the gas-phase abstraction Pt(MeCp)(CH3)3 + NH2 → Pt(cyclo[C(CH2)CHCHCHCH])(CH3)3 + NH3 was studied in ωB97X-D3(BJ), where its Hirshfeld atomic charge of platinum in product 1 equals 0.49 e, its N-H bond length in the second product (bond formed by the reaction) equals 1.01 Å, its Mayer bond order between the newly bonded N and H atoms in the second product equals 1.00 and its partial atomic charge of nitrogen in the second product (Hirshfeld method) equals -0.33 e.
an isolated system of one neutral phosphorus atom and one neutral hafnium atom (lowest-energy electronic solution found, classical scattering integral over the repulsive part of the pair potential, P impact on Hf at rest, energy as E_lab) was studied in scalar-relativistic r2SCAN (remark: not checked against measurements), where its stopping cross section due to elastic nuclear collisions at 117 eV equals 117 eV Å², its stopping cross section due to elastic nuclear collisions at 352 eV equals 217 eV Å², its stopping cross section due to elastic nuclear collisions at 1174 eV equals 376 eV Å² and its stopping cross section due to elastic nuclear collisions at 3521 eV equals 577 eV Å².
Zn on Ga's site in zinc-blende GaSb (F-43m) was studied in r2SCAN+rVV10, where its net atomic charge of Zn from Bader analysis, defect charge state -1 equals 0.30 e.
tetragonal ZrO₂ in P42/nmc with Ge at 6.25% of the cation sites and uncompensated O vacancies at 3.12% of the O sites (zero stress, one Zr₃₀Ge₂O₆₂ special quasirandom structure (SQS)) was studied in r2SCAN+rVV10, where its Ge effective coordination number equals 3.1, its average first-shell bond length of Ge equals 1.957 Å, its Zr effective coordination number equals 6.4, its average first-shell bond length of Zr equals 2.141 Å, its O effective coordination number equals 3.2 and its average first-shell bond length of O equals 2.135 Å.